Computed values

Formula	System	Theory	Remark	Work function of the bare surface [eV]
clean Cu(111)	ordered monolayer of the carboxylic acid C11H5F17O2 (R-COOH → RCOO* + ½ H2, R = 1H,1H,2H,2H-perfluorodecyl), packing density 3.04 molecules/nm², 1 per supercell	optB88-vdW on rev-vdW-DF2 geometries	not checked against measurements; noisy by about 0.05 eV	5.06